{"compound": "Nd3Dy3Pb2C2", "space_group": "R-3m", "method": "r²SCAN", "formation energy [eV/atom]": -0.63}
{"compound": "AlGeBO5", "space_group": "#58", "method": "r²SCAN", "formation energy [eV/atom]": -2.46}
{"compound": "Si7Se12S2", "space_group": "#82", "method": "HSE", "formation energy [eV/atom]": -0.55}
{"compound": "BeCdAs4", "space_group": "#22", "method": "r2SCAN+rVV10", "formation energy [eV/atom]": -0.08}